r²SCAN+rVV10 run on Cs₃IrO₄ in I4/mmm, Rh-for-Ir substitution (Rh_{Ir}), 1 out of 4 (remark: doubtful: it includes the strain energy of another functional's geometry) finished: ΔE_sub = 1.3 eV